Simulation summary

crystal	symmetry	case	method	shortest S-N distance [Å]	shortest S-Al distance [Å]	distance of S from the nearest ideal N site (a vacated one) [Å]
AlTiN2	I4_1/amd, no. 141	interstitial S (S_i) diffusion, ground state S on an N site with that N atom ejected, highest saddle for diffusion in the (001) plane, S coordinated by 1 N and 1 Al, host N relaxed off lattice sites	r²SCAN	1.66	2.14	0.26